Simulation summary

ZrW$_3$GeSi$_7$ [I4mm], in the W$_3$MoGeSi$_7$ lattice / GGA-PBE / N(E) within ~0.4 eV of E$_F$ 0.257 states/eV per atom